SrHg₂As₂ (I4/mmm), on the lattice of BaHg2As2 by LDA => calculated energy gap 0.0 eV
CoCuAl₂ (P4/mmm), at 5 GPa by PW91 => net spin moment 0.1 μ_B/atom
Ag6InSn (Pmm2) by PBEsol => density of electronic states g(E) within roughly 0.2 eV on either side of the Fermi level 0.311 states/eV per atom
GaBP₂ (R3m), +2% biaxial strain in the (0001) plane by PBE+D4 => total energy per atom referenced to zero strain 9.003 meV/atom, avg. in-plane stress (+ = tension) 4.418 GPa
In4N3Cl3 (Cm), +0.5% biaxial strain in the (001) plane by PBEsol => total energy per atom referenced to zero strain 0.211 meV/atom, avg. in-plane stress (+ = tension) 0.401 GPa
niobium monophosphide (I4₁md) by PBEsol => volume 16 Å³ per atom
GeSi2 (I-4m2) by PBEsol => C33 144.2 GPa, C44 71.36 GPa, ν_H 0.220, empirical Vickers hardness estimate 8.902 GPa, isotropic aggregate V_P 6.927 km s⁻¹, polycrystalline transverse sound velocity 4.151 km s⁻¹
CeCuBi (F-43m), on the lattice of CePdBi by PBE => net spin moment 0.3 μ_B/atom
titanium monoarsenide (Fm-3m) by PBEsol (remark: without LO-TO splitting) => ω_max(Γ) 278 1/cm
YIn₂N₃ (Immm), on the lattice of YSc2N3 by PBE => harmonic mean of the directional hole effective masses 0.465 m₀
PtPdGeSi (P2₁/m), +0.5% biaxial strain in the (100) plane by r2SCAN => volume 16 Å³ per atom
MgInAlO₄ (Imma) by r²SCAN+D3(BJ) => calculated energy gap 3.4 eV
InGa₂N₃ (Imm2) by PBE => calculated energy gap 0.6 eV
Ta₃W₂Ru₅ (P4/mmm) by PBE => density of electronic states g(E) within roughly 0.2 eV on either side of the Fermi level 1.013 states/eV per atom
LaMn2Ge2 (I4/mmm) by PBE => volume 18 Å³ per atom
GeSi₅ (P3m1), -2% biaxial strain in the (0001) plane by PBE => cell length a 3.809 angstrom, length of lattice vector c 19.40 angstrom, ρ_calc 2.903 g/cm3, average nearest-neighbour interatomic distance 2.353 angstrom, shortest center-to-vertex distance in the Ge coordination polyhedron 2.367 angstrom, first-shell Ge bond distance (max.) 2.433 angstrom